First-principles data

| Crystal | Space group | Case | Functional | Longitudinal elastic modulus (AMSET input) [GPa] |
|---|---|---|---|---|
| orthorhombic As1 Ge1 Te1 | Pnna | temperature: 600, bands: hse06, carriers: electrons, doping: 19 | strained cells' stresses (r2SCAN+rVV10) | 39 |